crystal & space group & method & remark & bulk modulus [GPa] \\
\hline
cubic CoO6Sr2V & Fm-3m, cubic & DFT-r2SCAN & - & 194 \\
tetragonal RhTi2W & P4/mmm, tetragonal & DFT-PBEsol & - & 210 \\
orthorhombic GaPt2Sc2 & Immm, orthorhombic & DFT-PBEsol & - & 141 \\
monoclinic Nb4W3 & Cm, monoclinic & PET-OMAD-S (machine-learned potential) & - & 201 \\
monoclinic Ag3F7Mn & Cm, monoclinic & DFT-PBEsol & - & 43 \\
orthorhombic AsIn5PSb3 & Imm2, orthorhombic & PET-OMAD-S (machine-learned potential) & - & 46 \\
tetragonal Ga5PdRh4 & P4/mmm, tetragonal & DFT-PBEsol & - & 199 \\
L12 CrCo3 & Pm-3m & DFT-r2SCAN & doubtful: the cells may be in different spin or electronic states, so their differences needn't come from the stated change & 83 \\
tetragonal Cs4Rb4SeTe3 & I4mm, tetragonal & DFT-PBEsol & - & 13 \\
monoclinic Mg4NiO5 & C2/m, monoclinic & DFT-PBEsol & - & 168 \\
rhombohedral Pt2Ti3V3 & R32, rhombohedral & MACE-MPA-0 (machine-learned potential) & - & 161 \\
monoclinic AsBa4Hg2P3 & Cm, monoclinic & MACE-MPA-0 (machine-learned potential) & - & 37 \\
trigonal Ga2LaSi2 & P-3m1, trigonal & PET-OMAD-S (machine-learned potential) & - & 71 \\
tetragonal AlPo2Tl & I4/mcm, tetragonal & PET-MAD-S 1.6 (machine-learned potential) & - & 23 \\
SrCaZnP2 & Cmc21 & MACE-MPA-0+D3(BJ) (machine-learned potential) & - & 61 \\
MgAg2SiTe3S & Cm & DFT-r2SCAN & - & 46 \\
monoclinic Cl6HgPt & C2/m, monoclinic & PET-OMat-S+D3(BJ) (machine-learned potential) & - & 21 \\
rhombohedral Ga2Pt2ScZn2 & R-3m, rhombohedral & PET-MAD-S 1.6 (machine-learned potential) & - & 113 \\
monoclinic Nb4Pd7Pt5 & Cm, monoclinic & PET-OMat-S (machine-learned potential) & - & 219 \\
Pd4Cu5 & I4/mmm & MACE-MPA-0 (machine-learned potential) & - & 145 \\
cubic Ni3Ti5 & Im-3m, cubic & DFT-r2SCAN & - & 150 \\
Cd5SSeTe3 & Cm & Stillinger-Weber (force field) & - & 48 \\
Mg3Zn3Ga2 & Cmcm & PET-OMAD-S (machine-learned potential) & - & 56 \\
YScCu2 & P4/mmm & PET-OMat-S (machine-learned potential) & - & 77 \\
rhombohedral As2Ga3InN2 & R3m, rhombohedral & DFT-PBEsol & - & 88 \\
monoclinic Au2Ca3Sr4 & C2/m, monoclinic & DFT-PBEsol & - & 21 \\
monoclinic BiGeSc2Te2Y2 & P2/m, monoclinic & PET-MAD-S 1.6 (machine-learned potential) & - & 58 \\
monoclinic Cd2MgTe4Zn & Cm, monoclinic & DFT-PBEsol & - & 42 \\
CsRbK2Na4Se4 & I4mm & DFT-PBEsol & - & 21 \\
CsRb3Cd2Pb2 & Pm & PET-OMat-S (machine-learned potential) & - & 9 \\
monoclinic Be2HgS4Zn & Cm, monoclinic & DFT-PBEsol & - & 78 \\
hexagonal C3GaNb4 & P63/mmc, hexagonal & DFT-PBEsol & - & 235 \\